Calculated properties

a Ga dangling bond (backed by three N) with Ge in place of the Ga near the interface of SiO2 on the polar faces of Al0.25Ga0.75N (0.6 Å into the Al0.25Ga0.75N from interface 1, the metal face, (0001), of Al0.25Ga0.75N against SiO2) was studied in HSE06 (remark: one site in one model; this method missed its lab check), where its isotropic hyperfine coupling constant A_iso of the 69Ga nucleus with the most spin density, charge state -1 equals 3995.4 MHz.